Simulation summary

According to r2SCAN+rVV10, w-ZnS:Ca with Ca at 25% of cation sites (stress-free, one quasi-random Zn36Ca12S48 cell, single domain) (remark: not checked against measurements; uncertain, as one strain is very soft) has a d33 of 17.1 pm/V, a d31 of -9.2 pm/V and a d15 of -13.2 pm/V.

According to r2SCAN+rVV10, w-ZnS:Cd with Cd at 4.17% of cation sites (stress-free, one quasi-random Zn46Cd2S48 cell, single domain) (remark: not checked against measurements) has a d33 of 2.5 pm/V, a d31 of -1.6 pm/V, a d15 of -4.8 pm/V and an effective piezoelectric coefficient d33,f of a clamped film along c of 1.49 pm/V.